DFT results

| Compound | Space group | System | Theory | Remark | Result |
|---|---|---|---|---|---|
| rutile TiO2 with 2 Y for Ti and 1 O vacancy in 8 formula units | - | lowest arrangement found, (110) film clamped to the lattice of MoO2, space group C2, the ideal rutile cell's axes a ≤ b | DFT (LDA) | not checked against measurements; the rutile cell is partly reconstructed; an anion lies between two sites, so this means little; functionals give different space groups; for one orientation of the dopants; the film keeps a shear from its dopants' order; undoped rutile TiO2 comes out much too soft; includes local shifts around the defects | P_ionic from formal oxidation states 10.1 μC cm⁻² |
| otherwise Cl-passivated Si(001)-(2 × 1) surface | - | reaction C2H2(g) → C2H2* (addition to dangling bonds; one C atom bonds to each site) at the two atoms of one dimer (bare Si and bare Si), calculated in a cell of 2.36 square nanometers | rev-vdW-DF2//r2SCAN+rVV10 | r2SCAN+rVV10 missed its lab check on barriers | barrier height ΔE‡ referenced to the adsorbed reactant state 0.03 eV; transition-state energy relative to the separated reactants -0.76 eV; activation barrier for the reverse reaction 2.29 eV |
| (111) surface of copper, initially bare, with 4.6 bromine atoms added per square nanometer | - | recoil ejection of CuBr from the surface, whole CuBr group kicked away from the surface along its normal, ligands shared with neighbours included, 9 Cu-Cu and 2 Br-Cu surface bonds, Cu 2.02 Å below the topmost atom, 0.66 nm² slab cell at 0 K, single trajectory, 5.127 eV recoil | r2SCAN molecular dynamics | - | perpendicular kinetic energy E⊥ of CuBr at 234.66 fs 0.29 eV; perpendicular kinetic energy E⊥ of CuBr at 342.28 fs 0.09 eV |
| 4H-SiC | P63mc | Mg on Si's site next to vanadium (V, which isn't a vacancy) on Si's site, 4H polytype, charge +1, spin 1, on the hexagonal site of Si and the quasi-cubic site of Si, about Cs symmetry, nucleus: V with 4 C at 1.82 to 1.97 Å, part of the defect, 3.82 Å from the atom with the most spin | PBEsol on HSE06 geometries | not checked against measurements | ⁵¹V quadrupolar coupling constant 2.03 MHz |